Q: What does HSE06 give for a sheet of WMoS2Se2 (+1.6% uniaxial strain along a shortest lattice vector)?
A: The ionisation energy is 5.9 eV.